Computed values

With Boltzmann equation in r2SCAN, we obtain for ordered Mg0.25Zn0.75O (Cm) a share of the lattice thermal conductivity that is tunnelling between modes at 300 K by the Boltzmann equation in r2SCAN of 0.63 %, a ratio of the best direction's lattice thermal conductivity to the worst's at 300 K by the Boltzmann equation in r2SCAN of 1.22, a lattice thermal conductivity in its worst direction at 300 K by the Boltzmann equation in r2SCAN of 26.29 W/(m K), a mean width of the phonons, as a share of their frequency, at 300 K by the Boltzmann equation in r2SCAN of 0.93 % and a mean lattice thermal conductivity in r2SCAN at 300 K of 28.29 W/(m K). Experiment gives Dy2O3 (Ia-3) an electronic permittivity of 3.42 (optical region, evaporated thin film). With PBE0, we obtain for dysprosium oxide (P-3m1) an electronic permittivity of 3.95, a lowest optical vibration at Γ of 107 cm⁻¹ and a highest vibration at Γ, with the longitudinal shift of 637 cm⁻¹. Calculations on Na6GaGe2 (C2/m) with r2SCAN+rVV10 yield a density of 2.41 g/cm³, an energy above competing phases of 162 meV/atom, a cohesive energy of 2.00 eV/atom and a states at Fermi level of 0.39 per eV per atom. Calculations on Mn3Pt12Ga (P4/mmm) with r2SCAN yield a largest atomic moment of 4.08 μB, a magnetisation of 0.68 T, a size of the spin polarisation at Fermi level of 19 % and a lead of parallel spins over the best other order of 8 meV per magnetic atom. With r2SCAN, we obtain for CsSrHg4 (P6/mmm) a formation energy of -0.42 eV per atom. Calculations on CdSeO3 (Pnma) with r2SCAN+rVV10 yield a shear modulus of 34 GPa and a Young's modulus of 89 GPa. With r2SCAN, we obtain for YZrSn (I4/mmm) a bulk modulus of 77 GPa. With r2SCAN+rVV10, we obtain for Nb3SBr4Cl3 (P3m1) a volume of 23.8 Å³ per atom. Calculations on CuHgSe2 (I-42d) with r2SCAN yield a volume of 24.3 Å³ per atom. With Meep, on r2SCAN with the gap of HSE06, we obtain for triclinic gadolinium pyrosilicate a wire-grid extinction ratio at 193 nm of 0.0 dB and a wire-grid transmittance at 193 nm of 96 %. Calculations on Mg2Ni2Ge (Immm) with r2SCAN yield a bulk modulus of 98 GPa. With r2SCAN, for the best-conducting or the mean polarisation, we obtain for pentamagnesium digallide (Ibam) (wavelength: 633, thickness: 10) (remark: above a zero of ε1 at 0.98 eV that is too damped to count) an energy of the lowest plasmon for the best-conducting or the mean polarisation of 12.59 eV. Calculations on LaCuSbO (P4/nmm) with linear response in r2SCAN yield an electron-phonon coupling λ in r2SCAN of 0.56. With r2SCAN+U, we obtain for Y2W2O7 (C2/m) a formation energy of -2.94 eV per atom. With r2SCAN, we obtain for scheelite-type silver pertechnetate(112) surface a surface energy of 0.24 J/m². With AMSET without the carriers' screening of phonons (r2SCAN's bands fitted to HSE06's, with spin-orbit coupling), we obtain for Mg5CdO6 (P-3m1) (temperature: 900, bands: hse06, carriers: electrons, doping: 19) a Seebeck coefficient with 10¹⁹ electrons per cm³ at 900 K by AMSET of -335 μV/K, a peak power factor with electrons at 900 K by AMSET of 1.2 μW/(cm K²), a peak power factor with electrons at 900 K by AMSET along the best axis of 1.8 μW/(cm K²), a ratio of the best axis's peak power factor with electrons at 900 K by AMSET to the worst axis's at that doping of 248.7 and a peak figure of merit with electrons at 900 K for an assumed lattice of 0.10.